First-principles data

| compound | symmetry | functional | result |
|---|---|---|---|
| Pd₄Nb₅As₄ | No. 87 | DFT-PBEsol | superconducting gap parameter Δ 0.18 meV; relative variation of the superconducting energy gap Δ 67 %; λL 97 nm; coherence length in the superconducting state 210 nm; phonon-enhanced Sommerfeld coefficient 23 mJ/(K² mol of formula units); sum of the spin-up and spin-down DOS at the Fermi energy 0.51 per eV per atom |
| Ru₂Y₅ | No. 15 | DFT-r2SCAN | superconducting gap parameter Δ 0.12 meV; λL 130 nm; coherence length in the superconducting state 250 nm; phonon-enhanced Sommerfeld coefficient 19 mJ/(K² mol of formula units); sum of the spin-up and spin-down DOS at the Fermi energy 0.75 per eV per atom; ωp 1.8 eV |